At the transition-state theory on rev-vdW-DF2//r²SCAN+rVV10 (no better than guessing on published processes) level, the initial uptake of Mo(CO)6 after the inhibitor butylphosphonic acid (100 Pa; a full layer wherever it stays) on bare Mo(110) surface relative to amorphous SiO2 with 4.1 OH nm⁻² (P_prec = 10 Pa) (remark: this method missed its lab check on sticking probabilities; first steps on ideal surfaces, not a film's selectivity; one patch of a glass that a learned potential made; the slab has a lower form; this approach missed its lab check on selectivity; uptake on Mo(110) may be too low; uptake on SiO2 may be too high) shows a log10 of the Mo(110)/SiO2 uptake rate ratio at 150 °C of -64.2 and a log10 of the Mo(110)/SiO2 uptake rate ratio at 250 °C of -52.7.